First-principles data

| Crystal | System | Functional | Remark | Result |
|---|---|---|---|---|
| polar orthorhombic (Pca21) HfO2 with Mg on 3.12% of the cation sites and compensating vacancies on 1.56% of the O sites | clamped to the polar phase's (111) plane at 0% biaxial strain, in its own lowest orientation, one quasi-random Hf31MgO63 cell | DFT (r2SCAN) | not checked against measurements | calculated electronic band gap (counting any defect levels) 4.28 eV |
| Hf0.75Zr0.25O2:Al (Pca2₁, 12.5% cation-site substitution, 3.12% of O sites vacant for charge balance) | 0 GPa, Hf21Zr7Al4O62 quasirandom supercell, single configuration | r2SCAN+rVV10 | not checked against measurements | calculated electronic band gap (counting any defect levels) 4.32 eV |
| La:Hf0.5Zr0.5O2 in the antipolar Pbca phase, 6.25 cation% La, with compensating V_O on 1.56% of O sites | Hf15Zr15La2O63 SQS supercell, one configuration, matched to the polar phase's (001) plane at -1% biaxial strain, own lowest-energy orientation | DFT (PBEsol) | not checked against measurements | calculated electronic band gap (counting any defect levels) 3.61 eV |
| Sn-doped monoclinic HfO2 (P21/c) with 3.12% of cation sites substituted | 0 GPa, Hf31SnO64 quasirandom supercell, single configuration | HSE06 on r2SCAN+rVV10 geometries | not checked against measurements | calculated electronic band gap (counting any defect levels) 5.46 eV |
| perovskite-type SrSnO3 | P21/m film in (001) orientation, strained -2% along both in-plane directions | r2SCAN+rVV10 | not checked against measurements | calculated electronic band gap 2.88 eV |
| wurtzite-structure GaN containing 4.17 at.% zinc and 4.17 at.% silicon relative to total cations | 0 GPa, Ga44Zn2Si2N48 quasirandom supercell, single configuration | HSE06 on r2SCAN+rVV10 geometries | this method missed its lab check | calculated electronic band gap (counting any defect levels) 3.15 eV |
| antipolar orthorhombic (Pbca) ZrO2 doped with 6.25 cat.% Si | 0 GPa, Zr30Si2O64 quasirandom supercell, single configuration | HSE06 on r2SCAN+rVV10 geometries | not checked against measurements | calculated electronic band gap (counting any defect levels) 5.09 eV |
| cubic rocksalt (B1) GaN doped with zirconium on 18.8% of the cation sites, charge-balanced by vacancies on 6.25% of the cation sites | 0 GPa, Ga36Zr9N48 quasirandom supercell, single configuration | r2SCAN+rVV10 | the same calculation in HSE06 missed its lab check | calculated electronic band gap (counting any defect levels) 2.25 eV |
| 180° domain wall of (100) orientation in ZrO2 in its polar orthorhombic Pca2_1 structure | model with retained tetragonal pattern and half-cell polar-layer offset, -2% biaxial strain perpendicular to the polarization axis | HSE06 on r2SCAN+rVV10 geometries | not checked against measurements | calculated electronic band gap (of a single domain, on the supercell's k-mesh) 5.50 eV; calculated electronic band gap (with the walls, on the supercell's k-mesh) 5.48 eV; VBM shift relative to a single domain 0.04 eV; CBM relative to the single-domain CBM 0.03 eV |
| ZrO2:Ca (Pca2₁, 3.12% cation-site substitution, 1.56% of O sites vacant for charge balance) | (001) film, +1% biaxial strain, Zr31CaO63 SQS cell, homogeneous polarization switching via Pbcm with O crossing the cation planes | HSE06 on r2SCAN+rVV10 geometries | - | calculated electronic band gap (at the transition state) 4.64 eV |
| layered hexagonal (held flat) GaN with Zn on 8.33% of the cation sites and Ta on 4.17% of the cation sites | stress-free, one quasi-random Ga42Zn4Ta2N48 cell | DFT (r2SCAN) | the same calculation in HSE06 missed its lab check | calculated electronic band gap (counting any defect levels) 1.75 eV |
| rutile TiO2 with 1 Ti replaced by Gd and 1 by Ta in a supercell of 8 formula units | minimum-energy configuration among those examined, no residual stress, sp. gr. Cm | DFT (PBEsol) | not checked against measurements; its symmetry isn't settled; 4f levels left out | calculated electronic band gap 2.14 eV |
| Ti-substituted Pca2₁ HfO2, 6.25% of cation sites | (001) film, +1% biaxial strain, one Hf30Ti2O64 SQS | HSE06 on r2SCAN+rVV10 geometries | not checked against measurements | calculated electronic band gap (counting any defect levels) 4.66 eV |
| rutile TiO2 supercell (8 formula units) with 1 In substituting for Ti and 1 F for O | minimum-energy configuration among those examined, no residual stress, sp. gr. Cm | HSE06 on r2SCAN+rVV10 geometries | not checked against measurements | calculated electronic band gap 3.67 eV |
| Ba-substituted m-phase HfO2 (P21/c) with a Ba cation fraction of 3.12% and a compensating O-vacancy fraction of 1.56% | Hf31BaO63 SQS supercell, one configuration, matched to the polar phase's (001) plane at +1% biaxial strain, own lowest-energy orientation | DFT (LDA) | not checked against measurements | calculated electronic band gap (counting any defect levels) 3.96 eV |
| brookite TiO2 supercell of 16 formula units with 2 Ti replaced by Y and 1 O removed | lowest-energy configuration found, zero stress, space group P1 | HSE06 on r2SCAN+rVV10 geometries | not checked against measurements; the brookite cell is partly reconstructed; the brookite cell's phonons weren't tested | calculated electronic band gap 4.32 eV |
| polar orthorhombic (Pca21) ZrO2 with Lu on 6.25% of the cation sites and Nb on 6.25% of the cation sites | stress-free, one quasi-random Zr28Lu2Nb2O64 cell | DFT (LDA) | not checked against measurements | calculated electronic band gap (counting any defect levels) 3.17 eV |
| Ge-doped tetragonal ZrO2 (P42/nmc) with 6.25% of the cation sites substituted | Zr30Ge2O64 SQS supercell, one configuration, matched to the polar phase's (111) plane at 0% biaxial strain, own lowest-energy orientation | DFT (r2SCAN) | not checked against measurements | calculated electronic band gap (counting any defect levels) 4.66 eV |
| tetragonal P42/nmc Hf0.5Zr0.5O2 with Al and Ta substituting 6.25% and 6.25% of the cations, respectively | Hf14Zr14Al2Ta2O64 SQS supercell, one configuration, matched to the polar phase's (001) plane at +2% biaxial strain, own lowest-energy orientation | HSE06 on r2SCAN+rVV10 geometries | not checked against measurements; the tetragonal cell is distorted, and is tetragonal only on average | calculated electronic band gap (counting any defect levels) 5.57 eV |
| polar orthorhombic (Pca21) ZrO2 with Ce on 6.25% of the cation sites | (001) film at 0% biaxial strain, one quasi-random Zr30Ce2O64 cell | DFT (PBEsol) | not checked against measurements | calculated electronic band gap (counting any defect levels) 2.09 eV |
| Gd-substituted m-phase ZrO2 (P21/c) with a Gd cation fraction of 6.25% and a compensating O-vacancy fraction of 1.56% | 0 GPa, Zr30Gd2O63 quasirandom supercell, single configuration | hybrid DFT (HSE06) | not checked against measurements; 4f levels left out | calculated electronic band gap (counting any defect levels) 5.28 eV |
| AlN:Gd (8.33 cat%), layered hexagonal structure with the layers fixed flat | Al44Gd4N48 SQS supercell, one configuration, coherent with wurtzite (0001) at -1% biaxial strain | HSE06 on r2SCAN+rVV10 geometries | this method missed its lab check; 4f levels left out | calculated electronic band gap (counting any defect levels) 3.67 eV |
| tetragonal (P42/nmc) ZrO2 with Y on 6.25% of the cation sites and compensating vacancies on 1.56% of the O sites, with the dopants filling adjacent cation planes in turn, normal to the polar phase's b axis | stress-free, Zr30Y2O63 cell | HSE06 on r2SCAN+rVV10 geometries | not checked against measurements | calculated electronic band gap (counting any defect levels) 5.55 eV |
| orthorhombic Pca2_1 ZrO2:Y (6.25% of cation sites) with compensating vacancies on 1.56% and additional uncompensated vacancies on 3.12% of the O sites | zero stress, single Zr30Y2O61 SQS, lowest-energy unconstrained switching path found, 32 f.u. reversed | HSE06 on r2SCAN+rVV10 geometries | the saddle is unconfirmed | calculated electronic band gap (at the transition state) 1.75 eV |